Calculated properties

crystal, symmetry, case, theory, remark, density of states within about 0.4 eV of the Fermi level [states/eV per atom]
Nb4WC2N3, #156, "substitutional O on the C site (site 1 of 2), substitution level 1/8", HSE03, -, 0.218
MoMnFeGa, #216, "substitutional Ge on the Ga site, substitution level 1/8", LDA, -, 0.631
Mg4SnSb, #123, "neutral vacancy on the Sb sublattice, 48-atom host supercell", HSE06, doubtful, 0.284
W5Mo2C7, #187, -, PBEsol, -, 0.185
Ti4InGeN2, #187, "substitutional C on the N site, substitution level 1/8", HSE06, -, 0.400
HfTiVSe6, -, "neutral vacancy on the Se sublattice (next to 2 Ti and 1 V) in a sheet, 27-atom host supercell", HSE06, "doubtful: the average over energy may be far from the value at the Fermi level itself, and can even change the other way", 0.031
Sc6PTe3Se2, #12, -, HSE06, -, 0.352
VNi, #62, "substitutional Nb on the vanadium site (10-fold site), substitution level 1/16", r2SCAN+SOC, -, 0.959
Ca2Pt3AlSi4, #21, "substitutional Ir on the Pt site (4-fold site), substitution level 1/9", optB88-vdW, -, 0.384
ordered In0.75Ga0.25Bi, #215, "substitutional Zn on the Ga site, substitution level 1/4", MS-B86bl, -, 0.434
Ba4AgGe, #15, "neutral C interstitial defect, 24-atom host supercell", PBEsol, "doubtful: the average over energy may be far from the value at the Fermi level itself, and can even change the other way", 0.952
PtPd5GeSi2, #38, "substitutional Cd on the Pd site (site 3 of 3), substitution level 1/20", optPBE-vdW, -, 0.205
ZrPtGa, #194, "neutral Zr on the Pt site, 36-atom host supercell", HISS, -, 0.456
4H-NbSe2, P-6m2, "Ag substituting for Nb (site 3 of 3), 1 in 12", optPBE-vdW, -, 0.754
Mg14YSn, P-6m2, -, WC, -, 0.523
Mg4CuIn, C2/c, "Li substituting for Mg (13-fold site), 1 in 16", r2SCAN, -, 0.333